Relaxed structures from a DFT study of interstitial H near the interface of amorphous Al2O3 on β-Ga2O3(-201)

They can include metastable forms and reference structures, such as a clean host or a free molecule. Learned potentials proposed many of the starting structures, and made any amorphous part.

A periodic cell (Al96Ga120HO324, charge +1), relaxed in HSE06:
541
Lattice="10.9108 10.5813 0 -10.2616 10.5813 0 0 0 25.3893" pbc="T T T"
Al 0.464 9.931 0.03
Al 0.79 20.517 0.027
Ga -4.614 8.684 0.122
Ga 5.971 8.679 0.105
Ga 3.674 6.654 0.22
Ga 4.002 17.236 0.229
Ga -0.71 2.253 0.351
Ga 1.687 4.234 0.438
Ga -2.43 10.727 0.422
Ga 8.159 10.725 0.422
Ga -0.387 12.828 0.36
Ga 2.01 14.812 0.451
O 3.374 4.853 0.816
O -5.137 6.941 0.775
O 5.447 6.941 0.766
O 3.698 15.433 0.821
O -2.979 9.078 1.028
O 7.61 9.07 1.012
O 0.988 2.666 1.071
O 0.401 5.514 1.067
O -5.822 9.955 1.104
O 4.766 9.953 1.099
O 1.308 13.246 1.082
O 0.724 16.095 1.069
O -2.191 6.132 1.165
O -0.669 11.046 1.175
O 9.92 11.046 1.169
O -6.377 12.49 1.241
O 4.21 12.487 1.24
O -4.056 14.598 1.159
O 6.53 14.595 1.161
O -1.869 16.714 1.167
O 2.613 7.691 1.288
O -0.097 8.492 1.315
O -8.739 10.426 1.318
O 1.847 10.425 1.319
O -3.61 12.017 1.26
O 6.98 12.013 1.259
O 2.936 18.273 1.292
O 0.228 19.074 1.313
O -1.774 3.383 1.409
O -1.447 13.968 1.412
Ga -4.133 5.886 2.017
Ga -3.812 16.47 2.012
Ga -5.924 14.344 2.083
Ga 4.665 14.341 2.084
Ga 1.039 7.19 2.25
Ga -1.896 8.027 2.185
Ga -7.371 9.278 2.164
Ga 3.216 9.276 2.16
Ga -8.188 12.183 2.231
Ga 2.4 12.181 2.233
Ga -1.573 18.608 2.181
Ga 1.363 17.773 2.252
Ga -5.196 11.377 2.419
Ga 5.391 11.375 2.416
Ga -1.21 4.948 2.477
Ga -2.993 13.483 2.479
Ga 7.593 13.481 2.48
Ga -0.886 15.529 2.481
Ga 0.257 10.109 2.629
Ga 0.581 20.691 2.626
O 4.932 5.317 3.113
O -3.472 7.366 3.143
O 7.112 7.367 3.139
O 5.258 15.896 3.116
O 2.756 3.216 3.153
O 3.082 13.796 3.154
O -0.693 6.717 3.261
O -6.948 10.969 3.299
O 3.639 10.967 3.298
O -4.758 13.108 3.335
O 5.829 13.106 3.334
O -0.369 17.299 3.262
O -2.921 4.637 3.359
O 2.073 6.031 3.429
O -6.299 8.187 3.418
O 4.287 8.187 3.416
O 1.483 8.832 3.412
O -1.334 9.455 3.447
O 9.25 9.456 3.441
O -2.597 15.219 3.361
O 2.398 16.612 3.43
O 1.806 19.415 3.412
O 0.619 1.081 3.477
O -4.132 10.257 3.508
O 6.455 10.256 3.505
O 0.944 11.661 3.481
O -0.066 3.929 3.566
O -1.938 12.349 3.6
O 8.649 12.348 3.599
O 0.258 14.511 3.57
Ga 3.782 6.498 3.955
Ga -4.6 8.538 4.012
Ga 5.985 8.537 4.01
Ga 4.108 17.078 3.956
Ga -0.58 2.267 4.149
Ga 1.656 4.36 4.068
Ga -0.256 12.848 4.15
Ga 1.981 14.94 4.068
Ga -2.47 10.686 4.155
Ga 8.115 10.686 4.154
Ga -0.827 6.879 5.134
Ga -0.503 17.461 5.134
Ga -3.022 4.767 5.209
Ga -7.065 11.1 5.158
Ga 3.52 11.1 5.156
Ga -4.88 13.227 5.195
Ga 5.706 13.228 5.193
Ga -2.699 15.348 5.21
Ga 1.383 8.952 5.252
Ga 1.708 19.535 5.252
O -1.318 5.205 5.724
O 0.853 7.277 5.74
O -7.517 9.431 5.748
O 3.069 9.431 5.748
O -5.364 11.539 5.714
O 5.22 11.54 5.712
O 7.4 13.663 5.748
O -0.995 15.788 5.726
O 1.177 17.859 5.74
O -3.185 13.663 5.75
O 1.5 4.484 5.934
O 3.672 6.602 5.864
O -4.718 8.705 5.896
O 5.867 8.706 5.894
O 1.824 15.066 5.934
O 3.997 17.183 5.864
O -0.711 2.388 5.997
O -4.169 5.956 5.956
O -1.97 8.051 5.956
O 0.213 10.162 5.993
O -2.572 10.838 5.996
O 8.013 10.838 5.995
O -8.193 12.29 5.975
O 2.393 12.29 5.975
O -0.386 12.97 5.998
O -6.03 14.417 5.952
O 4.556 14.417 5.952
O -3.846 16.537 5.957
O -1.646 18.633 5.957
O 0.538 20.744 5.992
Ga 4.853 5.383 6.944
Ga -6.484 8.351 6.939
Ga 4.1 8.352 6.939
Ga 5.18 15.964 6.942
Ga 0.505 1.136 6.987
Ga 2.681 3.252 6.975
Ga -0.296 4.144 6.987
Ga 1.901 6.232 6.957
Ga -3.53 7.49 6.957
Ga 7.054 7.491 6.956
Ga -1.352 9.588 6.987
Ga 9.233 9.591 6.985
Ga -4.329 10.484 6.973
Ga 6.255 10.485 6.97
Ga 0.829 11.716 6.986
Ga -2.155 12.61 7.014
Ga 8.431 12.611 7.013
Ga 3.006 13.834 6.973
Ga 0.029 14.725 6.986
Ga 2.227 16.814 6.955
O 2.524 7.785 7.949
O 2.849 18.365 7.95
O 0.917 2.905 7.996
O -1.859 3.578 8.006
O 3.105 5.028 7.99
O 0.346 5.665 7.998
O -5.309 7.128 7.975
O 5.275 7.13 7.976
O -3.128 9.233 7.991
O 7.456 9.234 7.988
O -5.873 9.896 7.971
O 4.713 9.898 7.972
O -0.947 11.364 8.006
O 9.637 11.364 8.005
O -3.718 12.032 8
O 6.866 12.031 7.998
O 1.242 13.488 7.996
O -1.533 14.16 8.009
O 3.43 15.609 7.988
O 0.671 16.246 7.999
O -2.501 6.427 8.22
O -0.316 8.525 8.225
O -8.72 10.648 8.224
O 1.865 10.648 8.224
O -6.539 12.774 8.214
O 4.045 12.777 8.216
O -4.371 14.905 8.219
O 6.217 14.906 8.217
O -2.18 17.01 8.221
O 0.007 19.11 8.225
Ga -3.01 4.766 8.801
Ga -0.808 6.851 8.792
Ga 1.382 8.963 8.771
Ga -7.021 11.089 8.759
Ga 3.563 11.091 8.757
Ga -4.858 13.23 8.789
Ga 5.727 13.232 8.786
Ga -2.687 15.347 8.8
Ga -0.485 17.434 8.784
Ga 1.707 19.545 8.767
Ga -5.408 7.253 9.84
Ga 5.168 7.255 9.84
Ga 7.345 9.368 9.845
Ga 0.792 3.043 9.854
Ga 2.984 5.151 9.859
Ga -3.234 9.362 9.852
Ga -1.063 11.49 9.86
Ga 9.52 11.495 9.858
Ga 1.117 13.625 9.852
Ga 3.311 15.733 9.854
O 0.304 1.359 10.407
O 2.491 3.47 10.406
O 4.673 5.59 10.436
O -3.723 7.687 10.423
O 6.856 7.693 10.422
O -1.547 9.81 10.416
O 9.032 9.814 10.414
O 0.629 11.944 10.409
O 2.81 14.059 10.412
O 4.997 16.172 10.433
O -0.365 4.235 10.637
O -6.571 8.435 10.623
O 4.004 8.437 10.622
O 1.257 9.09 10.633
O -4.392 10.568 10.616
O 6.189 10.569 10.622
O -7.137 11.215 10.622
O 3.445 11.223 10.622
O -2.217 12.688 10.642
O 8.365 12.695 10.636
O -0.037 14.814 10.646
O 1.582 19.665 10.631
O -3.111 4.895 10.671
O 1.833 6.334 10.674
O -0.914 6.989 10.66
O -4.962 13.352 10.655
O 5.618 13.357 10.652
O -2.785 15.475 10.671
O 2.162 16.913 10.679
O -0.591 17.571 10.655
Ga -5.94 9.985 11.618
Ga 4.63 9.988 11.614
Ga -8.909 10.861 11.62
Ga 1.674 10.866 11.624
Ga -3.78 12.107 11.643
Ga 6.802 12.12 11.636
Ga -0.179 19.32 11.65
Ga -1.919 3.66 11.652
Ga 0.258 5.764 11.682
Ga -2.694 6.635 11.709
Ga 2.451 7.874 11.661
Ga -0.501 8.738 11.663
Ga -6.729 12.992 11.66
Ga 3.855 12.998 11.66
Ga -1.596 14.233 11.651
Ga -4.563 15.113 11.708
Ga 6.023 15.118 11.705
Ga 0.586 16.346 11.675
Ga -2.376 17.217 11.694
Ga 2.79 18.455 11.654
O 0.114 10.296 12.622
O -8.281 12.391 12.632
O 2.302 12.404 12.634
O 0.437 20.869 12.623
O -4.266 6.075 12.699
O -2.064 8.182 12.659
O -7.717 9.61 12.659
O 2.868 9.62 12.664
O -5.532 11.757 12.713
O 5.051 11.764 12.713
O -3.332 13.887 12.738
O 7.249 13.891 12.733
O -6.138 14.544 12.659
O 4.444 14.55 12.66
O -3.938 16.657 12.704
O -1.744 18.765 12.656
O -0.879 2.587 12.837
O -1.469 5.421 12.774
O 0.681 7.545 12.787
O -4.907 8.921 12.84
O 5.66 8.92 12.834
O -2.745 11.037 12.846
O 7.837 11.05 12.838
O -1.146 16.013 12.765
O 0.993 18.118 12.784
O 1.291 4.681 12.859
O -0.554 13.175 12.851
O 1.598 15.29 12.901
O 3.456 6.851 12.958
O 3.784 17.437 12.962
Ga -1.046 11.489 13.347
Ga 9.54 11.489 13.343
Ga 0.818 3.002 13.385
Ga -3.221 9.358 13.413
Ga 7.346 9.373 13.362
Ga 1.143 13.591 13.396
Ga 2.961 5.152 13.451
Ga -5.423 7.278 13.463
Ga 5.154 7.275 13.459
Ga 3.289 15.74 13.456
Al -7.798 9.738 14.421
Al 2.776 9.749 14.428
Al -5.597 11.791 14.515
Al 4.984 11.806 14.512
Al -3.381 13.961 14.533
Al 7.209 13.98 14.526
Al -1.443 5.5 14.595
Al 0.557 7.652 14.599
Al -1.148 16.087 14.563
Al 0.865 18.249 14.574
O -6.148 10.155 14.938
O 4.434 10.167 14.935
O -3.972 12.343 14.999
O 6.611 12.362 14.997
O -2.044 3.881 15.079
O 0.189 5.984 15.118
O -8.973 10.818 15.146
O 1.612 10.846 15.143
O -1.725 14.479 15.075
O 2.465 18.823 15.143
O 0.732 2.896 15.213
O 2.155 8.256 15.161
O 7.238 9.512 15.217
O -1.173 11.576 15.187
O 9.404 11.563 15.182
O 1.066 13.523 15.234
O -4.597 15.114 15.213
O 5.991 15.123 15.216
O 0.449 16.615 15.199
O 2.875 5.042 15.26
O -2.566 6.681 15.32
O -5.243 7.379 15.31
O 5.343 7.385 15.312
O -3.319 9.496 15.256
O 3.2 15.63 15.271
O -2.252 17.278 15.324
O -0.601 8.766 15.405
O -6.739 12.887 15.359
O 3.849 12.9 15.365
O -0.298 19.345 15.406
Al -4.145 6.082 15.926
Al -3.836 16.651 15.91
Al -8.405 12.289 16.003
Al 2.177 12.303 16.014
Al 5.523 9.077 16.147
Al -2.959 11.257 16.113
Al 7.623 11.295 16.108
Al -6.21 14.477 16.102
Al 4.401 14.482 16.108
Al -0.936 2.738 16.205
Al -5.017 9.057 16.162
Al -0.088 10.368 16.173
Al 10.511 10.369 16.166
Al -0.624 13.318 16.204
Al 8.352 8.427 16.313
Al 1.368 5.172 16.446
Al -2.124 8.294 16.425
Al 1.727 15.712 16.458
H -0.414 17.201 16.872
Al 2.665 18.911 16.93
Al 2.328 8.33 16.965
O 5.957 10.714 17.043
O -2.294 12.856 17.041
O 0.101 1.368 17.124
O -4.627 10.707 17.052
O 0.431 11.976 17.126
O 8.301 12.833 17.069
O -0.087 4.171 17.181
O -1.87 10.219 17.239
O 8.697 10.195 17.211
O 0.226 14.789 17.2
O 1.502 6.799 17.343
O -3.833 8.08 17.339
O 6.784 8.101 17.33
O -6.641 9.044 17.251
O 3.946 9.057 17.253
O 2.668 4.197 17.432
O -3.655 5.253 17.396
O 1.036 9.48 17.449
O 3 14.768 17.446
O -3.356 15.827 17.392
O 1.847 17.372 17.368
O 1.373 20.042 17.45
O -7.662 11.613 17.543
O 2.923 11.623 17.549
O -0.881 17.638 17.613
O -1.276 7.195 17.709
O -5.168 14.084 17.667
O 5.429 14.1 17.671
Al -6.173 10.718 17.91
Al 4.412 10.732 17.913
Al -3.31 13.946 18.075
Al 7.306 13.992 18.087
Al -9.186 11.01 18.288
Al 1.393 11.022 18.292
Al -2.375 5.946 18.362
Al -2.102 16.459 18.386
Al 3.818 4.114 18.73
Al 0.328 7.414 18.695
Al 4.158 14.694 18.743
Al -2.463 11.096 18.83
Al 8.124 11.133 18.814
Al 0.853 17.976 18.832
Al -0.361 4.105 18.912
Al -0.034 14.675 18.933
O -2.113 4.254 18.967
O -1.796 14.812 18.982
Al -3.95 8.264 19.114
Al 6.636 8.295 19.104
O -3.635 12.475 19.16
O 6.955 12.498 19.165
O 0.121 5.742 19.557
O 2.118 7.908 19.619
O 0.471 16.314 19.586
O 4.188 5.561 19.659
O -3.103 6.798 19.725
O -5.656 8.344 19.714
O 4.939 8.335 19.701
O -3.031 9.619 19.713
O 7.563 9.642 19.696
O -5.897 11.02 19.66
O 4.699 11.019 19.659
O 4.513 16.138 19.683
O -2.699 17.434 19.692
O 2.454 18.465 19.673
O 0.465 2.871 19.857
O -0.274 8.58 19.924
O -1.115 11.262 19.896
O 9.482 11.259 19.877
O 0.796 13.45 19.868
O 0.063 19.15 19.912
O -9.09 10.749 19.956
O 1.493 10.755 19.958
O -6.777 13.518 20.001
O 3.816 13.514 20.008
Al -6.937 7.169 20.145
Al 3.618 7.174 20.114
Al -5.046 12.638 20.278
Al 5.548 12.642 20.285
Al 1.938 3.066 20.823
Al 1.24 9.1 20.844
Al -6.162 9.718 20.802
Al 4.419 9.709 20.791
Al 2.271 13.635 20.834
Al -0.058 1.282 20.905
Al -1.518 9.596 20.877
Al 9.066 9.609 20.866
Al 0.267 11.844 20.917
Al 1.562 19.713 20.885
O -4.451 14.289 20.964
O 6.141 14.289 20.98
Al 5.03 5.289 21.337
Al 0.328 5.813 21.307
Al 0.654 16.37 21.348
Al -2.591 6.49 21.399
Al 5.369 15.867 21.363
Al -2.252 17.088 21.392
O 1.669 4.654 21.668
O 1.998 15.221 21.689
O -1.343 5.228 21.835
O -6.476 6.854 21.82
O 4.097 6.856 21.795
O -7.664 9.424 21.773
O 2.924 9.421 21.762
O -1.026 15.807 21.835
O -1.932 8.024 21.926
O 0.018 10.232 21.922
O -1.596 18.618 21.92
O 0.343 20.816 21.912
O 1.565 1.822 21.955
O 6.417 6.249 22.025
O 0.911 7.313 22.001
O -4.856 12.045 21.971
O 5.731 12.043 21.974
O 1.894 12.395 21.966
O 1.227 17.885 22.014
O -4.166 6.233 22.085
O -5.037 9.315 22.086
O 5.557 9.312 22.067
O -1.093 2.203 22.237
O -0.767 12.782 22.244
O -2.436 10.536 22.328
O 8.152 10.543 22.316
Al 6.491 10.64 22.747
O 4.294 4.405 22.762
Al -5.088 7.643 22.836
Al 5.489 7.643 22.81
Al -4.095 10.644 22.755
Al -4.656 13.705 22.762
Al 5.937 13.699 22.771
O 4.621 14.976 22.777
Al -1.697 3.729 22.905
Al -1.379 14.302 22.91
Al 2.652 4.756 23.169
Al -0.996 11.22 23.223
Al 9.586 11.227 23.223
Al 2.983 15.327 23.189
O -3.393 3.685 23.497
O -3.076 14.272 23.491
Al -7.472 9.407 23.567
Al 3.107 9.405 23.555
Al 1.736 1.718 23.68
Al 0.983 7.365 23.733
Al -1.954 8.291 23.674
Al 2.06 12.293 23.69
Al 1.309 17.944 23.747
Al -1.629 18.872 23.673
O -3.661 7.967 23.992
O 6.923 7.953 23.971
O 2.058 3.407 24.145
O -7.208 11.112 24.102
O 3.379 11.106 24.103
O 2.204 6.132 24.21
O -0.716 7.037 24.239
O -6.31 8.16 24.19
O 4.277 8.159 24.174
O 2.382 13.98 24.161
O 2.53 16.71 24.218
O -0.394 17.618 24.242
O 1.531 8.946 24.262
O 1.857 19.528 24.262
O 0.238 1.022 24.355
O -0.839 4.146 24.411
O -1.167 9.722 24.406
O 9.422 9.723 24.397
O 0.561 11.601 24.364
O -4.991 12.99 24.406
O 5.602 12.981 24.411
O -0.518 14.733 24.407
O -4.39 10.494 24.505
O 6.196 10.483 24.496
O -2 12.249 24.682
O 8.588 12.242 24.678
Al -5.771 11.547 25.151
Al 4.816 11.538 25.151
Al 7.145 13.448 25.155
Al -3.447 13.451 25.152
Al -1 5.655 25.299
Al -0.679 16.236 25.303
